First-principles data

When interstitial O at the asymmetric 52.2° grain boundary (3 -4 0)/(2 -11 10) (Σ75) in fcc Ir (site ranked 94 of 132 from the most stable by a learned potential, 0.9 solute atoms per nm²) is calculated with r2SCAN (remark: the solute changed the boundary's structure), the minimum O-Ir distance is 2.01 Å, the Bader charge of the O solute is -0.92 e and the Voronoi polyhedron volume of the O impurity is 12.8 Å³.